* CH3/Ir(100), simulation cell of 1.19 nm² in the surface plane: r²SCAN+rVV10//rev-vdW-DF2 mean adsorption energy per adsorbate (negative if bound) (0.8 per nm²) -2.32 eV, mean adsorption energy per adsorbate (negative if bound) (3.4 per nm²) -2.35 eV, mean adsorption energy per adsorbate (negative if bound) (5.0 per nm²) -2.35 eV, mean adsorption energy per adsorbate (negative if bound) (6.7 per nm²) -2.36 eV, mean adsorption energy per adsorbate (negative if bound) (8.4 per nm²) -2.23 eV, mean adsorption energy per adsorbate (negative if bound) (10.1 per nm²) -2.11 eV